Simulation summary

formula, symmetry, method, remark, energy of mixing from Ba3Y4O9 and Ba3La4O9 in the R3 structure [meV/atom]
Ba₃LaO₉Y₃, "R3, no. 146", r²SCAN+D3(BJ), doubtful: it includes the strain energy of another functional's geometry, 4.392